Simulation summary

* rock-salt NaBr (Fm-3m, No. 225): r2SCAN+rVV10 bulk modulus K 24 GPa [experimental value: bulk modulus 19.9 GPa (298 K)]
* AgAu7Sn2Sb2 (I4/mmm): r²SCAN bulk modulus K 80 GPa
* C₁₁H₁₅Cl₂NO₂ (P2₁, No. 4): r2SCAN+rVV10 bulk modulus K 12 GPa
* La₂Au₄ZnGe₃ (P-4m2, No. 115): r²SCAN bulk modulus K 102 GPa